Simulation summary

| Crystal | Space group | Case | Method | Theoretical minimum direct band gap [eV] | expt. |
|---|---|---|---|---|---|
| Na₃BiSe₃ | P2₁3 | 2 GPa | HSE06 | 2.510 | - |
| Ga₃AlP₃As | P3m1 | - | GW (G₀W₀@PBE) | 1.852 | - |
| Al₂S₃ | R3̄c | +3% equibiaxial strain in (0001) | HSE06@PBE | 3.430 | unstrained Al2S3 (P61): band gap 4.1 eV |
| Na2ZnPbO4 | I-4m2 | at 3 GPa | HSE03 | 2.697 | - |
| GaYBN₃ | Cmcm | - | HSE06@PBE | 1.795 | - |
| SiCO₄ | P2₁ | - | B3LYP | 8.949 | - |
| Bi₃SbTe₆ | R3m | - | PBE+D3 | 0.194 | - |
| In₂Ge₂O₇ | Fd3̄m | - | revPBE+D3(BJ) | 1.259 | In2Ge2O7 (C2/m): band gap 4.43 eV |